Calculated properties

ωB97X-D3(BJ) gives the prereaction complex for MoOCl4(g) + Si(OH)(OSiH3)3(g) → MoO(OH)Cl3(g) + SiCl(OSiH3)3(g) (singlet; second reactant: a molecular model of a lone silanol; surface modeled: silica) a Si-Cl distance (bond that the reaction forms) of 3.40 Å and a Si-Cl Mayer bond order (bond that the reaction forms) of 0.03.